Computed values

[GGA-PBEsol] orthorhombic Hg₇S₃Te₄ (space group Imm2, #44): E_f = -0.15 eV per atom